First-principles data

## Br5ClZr2 [Amm2, #38]
HSE06+D3(BJ) results
volume: 29 Å³ per atom

## In2P4SiZn [I-42m, #121]
MACE-MPA-0+D3(BJ) (machine-learned potential) results
volume: 22 Å³ per atom

## BGa2P3 [Cmc2_1, #36]
PET-OMAD-S (machine-learned potential) results
volume: 17 Å³ per atom

## AlAs2Bi3In4 [Imm2, #44]
r2SCAN meta-GGA results
volume: 33 Å³ per atom